Computed values

| Crystal | Space group | Method | γ [mJ/(mol K²)] |
|---|---|---|---|
| NbNi3 | Pmmn | PBEsol with the coupling to phonons | 8.08 |
| L11 NiCu | R-3m | PBEsol with the coupling to phonons | 3.94 |